Calculated properties

SnWMoS6, neutral S vacancy (next to 1 Mo and 2 Sn) in a sheet, 27-atom cell, from the pure elements by SevenNet-l3i5 (machine-learned potential) => ΔEf 0.8 eV
SrAuZnSi2 [I-4m2], neutral Sr vacancy, 25-atom cell, from the pure elements by r²SCAN => ΔEf 3.6 eV
AsS2Y3 [Immm], neutral interstitial boron, relative to the pure elements, supercell of 30 atoms by PBEsol => ΔEf 2.8 eV
CdSe3TeZn3 [R3m], neutral zinc monovacancy, relative to the pure elements, supercell of 32 atoms by MACE-MPA-0+D3(BJ) (machine-learned potential) => ΔEf 1.8 eV